## amorphous SiO2 with a surface OH density of 4.1 nm⁻², band of the Si-O stretch of OH bonded to Si (the lower in wavenumber of 2 such; 2 modes per cell) at the reacting site after the step O-H* + SiMe3(OMe) → O-SiMe2(OMe)* + CH4, 1.5 nm² cell
DFT (PBEsol) results
remark: such values missed their lab check in r2SCAN+rVV10; one small patch, and a learned potential made the glass; the product may have lower forms
harmonic freq. (intensity-weighted avg.): 941 1/cm